formula	system	theory	remark	vibrational frequency of B in the fixed host (lower of two modes across the path) [cm⁻¹]	vibrational frequency of B in the fixed host (higher of two modes across the path) [cm⁻¹]
transition state for inward diffusion of B at NiSi(010) with mixed Ni/Si termination	b < a < c convention, B at 1.7 atoms/nm², between its ground-state site within 2.15 Å and that between 2.15 and 4.3 Å deep	rev-vdW-DF2	the saddle leads to a state with a displaced host atom	484	555